Simulation summary

| Compound | Symmetry | Functional | Remark | Formation energy from the elements [eV/atom] | measured |
|---|---|---|---|---|---|
| Zr₂Cr₂WRe | C2/m | PBE+rVV10L | doubtful: it includes the strain energy of another functional's geometry | -0.17 | - |
| Zn₂HgS₂Se | P3m1 | DFT (PBEsol) | - | -0.53 | - |
| Nb₆AlSb | Pm3̄ | rSCAN | - | -0.27 | - |
| ZnO | F-43m | DFT (PBEsol) | - | -1.48 | ZnO (hexagonal, P63mc): formation enthalpy -348 kJ/mol (293 K) |
| AlB3N4 | P-6m2 | r²SCAN+rVV10 | doubtful: it includes the strain energy of another functional's geometry | -0.76 | - |
| GaBAsSb | R3m | DFT (PBE) | - | 0.20 | - |
| La₂ScLuO₆ | Pm | DFT (PBEsol) | doubtful: it includes the strain energy of another functional's geometry | -3.45 | - |
| Bi5SbSe2Te7 | P3m1 | r²SCAN+D3(BJ) | - | -0.28 | - |
| La2SiGe | Pmn21 | DFT (PBE) | doubtful: it includes the strain energy of another functional's geometry | -0.73 | - |
| GaAlInP₃ | Cm | DFT (PBEsol) | - | -0.38 | - |
| Hf₃W₃Ti₂C₄ | P3m1 | DFT (PBEsol) | - | -0.24 | - |
| Mg₂LiGe | F4̄3m | DFT (PBE) | - | -0.12 | - |